Formula & System & Functional & Remark & Result \\
\hline
the reaction CF3C(O)O* → CF2C(O)O* + F* on Rh(100) & - & harmonic transition-state theory on rev-vdW-DF2 & this method missed its lab check on barriers & decadic logarithm of the forward rate coefficient in s⁻¹ at 200 °C 0.9; decadic logarithm of the forward rate coefficient in s⁻¹ at 300 °C 3.0; decadic logarithm of the forward rate coefficient in s⁻¹ at 400 °C 4.5; log10 of the reverse rate constant in s⁻¹ at 300 °C, per site at unit coverages 1.1 \\
reaction IrCp(CO)2* → Ir(cyclo[CCHCHCHCH])(CO)2* + H* on Ir(111) precovered with 5.0 O per nm² & 1.61 nm² cell & harmonic transition-state theory on optB88-vdW//rev-vdW-DF2 & the same calculation in rev-vdW-DF2 missed its lab check on clean surfaces' barriers; an adsorbate's ring lies on the surface, and has nearly left its metal; may be too fast, as any rise to the separated fragments isn't counted & decadic logarithm of the forward rate coefficient in s⁻¹ at 200 °C 7.2; decadic logarithm of the forward rate coefficient in s⁻¹ at 300 °C 8.3; decadic logarithm of the forward rate coefficient in s⁻¹ at 400 °C 9.1 \\
reaction Ru(CH2C(CH)CH2)(CO)3* → Ru(CO)3* + CH2C(CH)CH2* on Ru(0001) precovered with 12.6 O per nm² & 1.59 nm² cell & harmonic transition-state theory on optB88-vdW//rev-vdW-DF2 & the same calculation in rev-vdW-DF2 missed its lab check on clean surfaces' barriers; the barrier may be too high, as the path starts above the reactants' lowest state & decadic logarithm of the forward rate coefficient in s⁻¹ at 200 °C 0.8; decadic logarithm of the forward rate coefficient in s⁻¹ at 300 °C 2.9; decadic logarithm of the forward rate coefficient in s⁻¹ at 400 °C 4.4; log10 of the reverse rate constant in s⁻¹ at 300 °C, per site at unit coverages -3.9 \\
boron-assisted abstraction MoOCl₃* + B* → MoOCl₂* + BCl* on Mo(110) precovered with 23.2 B per nm² & 1.12 nm² cell & harmonic transition-state theory on RPBE//rev-vdW-DF2 & may be too fast, as any rise to the separated fragments isn't counted & log10(kf/s⁻¹) at 200 °C, per site at unit coverages 4.1; log10(kf/s⁻¹) at 300 °C, per site at unit coverages 5.7; log10(kf/s⁻¹) at 400 °C, per site at unit coverages 6.9 \\
reaction Ni(iPr-dad)2* → Ni(iPr-dad)* + iPr-dad* on Ni/Si-terminated NiSi(111) precovered with 2.6 H per nm² & 1.54 nm² cell, iPr-dad: 1,4-diisopropyl-1,4-diazabutadiene & harmonic transition-state theory on rev-vdW-DF2 & this method missed its lab check on clean surfaces' barriers; the layer rearranges into a higher form than its reference, and a lower one may exist; DFT didn't follow the whole path; the saddle is mainly another motion than the bond's breaking; may be too fast, as any rise to the separated fragments isn't counted & decadic logarithm of the forward rate coefficient in s⁻¹ at 200 °C 2.0; decadic logarithm of the forward rate coefficient in s⁻¹ at 300 °C 3.7; decadic logarithm of the forward rate coefficient in s⁻¹ at 400 °C 5.0 \\